With r2SCAN ΔSCF, we obtain for Y on La's site next to a vacancy of O in hexagonal La2O3 (space group P-3m1) (charge -2, on the O site with 6 La at 2.73 Å, atom: O with 1 Y at 2.35 Å and 3 La at 2.36 to 2.50 Å, 2.3 Å from the defect) (remark: such values missed their lab check) an O 1s BE shift due to initial-state effects, relative to the same lattice site in the pristine bulk of -0.24 eV.